Crystal, Case, Functional, Remark, "Ta 4f BE shift vs. TaF₅(g) (solid from EF, gas from E_vac) [eV]", Ta 4f XPS chemical shift from the mean line of the electrode interior in the defect-free stack [eV]
amorphous Al2O3 between TaN(001) electrodes with 4.8 more O per nm², Ta atom (bonded to 5 N at 2.06 to 2.32 Å and 1 F at 2.21 Å; bonded to the added F; in the electrode's outer plane) at F on O's site (2.1 Å into the amorphous Al2O3 from the electrode's outer plane) in a stack, r²SCAN ΔSCF, "atoms' shifts narrowly missed their lab check; one small model of the interface; the stack has a lower, rebuilt form", -11.31, 0.43